{"formula": "reaction Mo(CH2CHCH2)Cp(CO)2* + H* → Mo(CH2CHCH2)(CO)2* + CpH* on Mo(110)", "xc": "harmonic transition-state theory on optB88-vdW//rev-vdW-DF2", "remark": "the same calculation in rev-vdW-DF2 missed its lab check on barriers; only an estimate, as no saddle converged", "log10 of the forward rate constant in s⁻¹ (200 °C, per site at unit coverages)": -16.0, "log10 of the forward rate constant in s⁻¹ (300 °C, per site at unit coverages)": -10.7, "log10 of the forward rate constant in s⁻¹ (400 °C, per site at unit coverages)": -7.0, "log10 of the backward rate constant in s⁻¹ (300 °C, per site at unit coverages)": -8.8}
{"formula": "the reaction CCHC* → CHC* + C* on Ru(0001)", "xc": "harmonic transition-state theory on optB88-vdW//rev-vdW-DF2", "remark": "the same calculation in rev-vdW-DF2 missed its lab check on barriers", "log10 of the forward rate constant in s⁻¹ (200 °C)": 3.9, "log10 of the forward rate constant in s⁻¹ (300 °C)": 5.6, "log10 of the forward rate constant in s⁻¹ (400 °C)": 6.8, "log10 of the backward rate constant in s⁻¹ (300 °C, per site at unit coverages)": 2.2}
{"formula": "the reaction NH2NH* → NHNH* + H* on Rh(111)", "xc": "harmonic transition-state theory on r²SCAN+rVV10//rev-vdW-DF2", "remark": "the same calculation in rev-vdW-DF2 missed its lab check on barriers; the slab's lower magnetic state isn't used", "log10 of the forward rate constant in s⁻¹ (200 °C)": 3.5, "log10 of the forward rate constant in s⁻¹ (300 °C)": 5.2, "log10 of the forward rate constant in s⁻¹ (400 °C)": 6.5, "log10 of the backward rate constant in s⁻¹ (300 °C, per site at unit coverages)": 5.4}